Computed values

DFT (r2SCAN) run on PdCu2Te6 (No. 162), +1.5% isotropic strain within the (0001) plane finished: strain normal to the (0001) plane = -1.398 %